DFT results

## In7GaS8 [Pm]
MACE-MPA-0 (machine-learned potential) results
shear modulus (VRH average): 9.27 GPa
Young's modulus E in the Hill approximation: 23.34 GPa
Hill-averaged Poisson ratio: 0.258